* Hg₂Cd₃Te₅ [#8], As_Te defect (next to 4 Cd), 1 in 15: r²SCAN+D4+SOC (remark: doubtful: it includes the strain energy of another functional's geometry) substitution energy 1.28 eV
* AlSc₃YN₅ [#44]: r2SCAN meta-GGA volume 11.6 Å³ per atom
* Ga₂Zn₂CaBa [#164], V_Zn⁰ defect, 24-atom cell, from the pure elements: PET-OMAD-S (machine-learned potential) formation energy 1.04 eV
* Hf2ZrSnSe8 [P2/m], S substituting for Se (site 2 of 4), 1 in 16: optB88-vdW density of states within about 0.4 eV of the Fermi level 0.198 states/eV per atom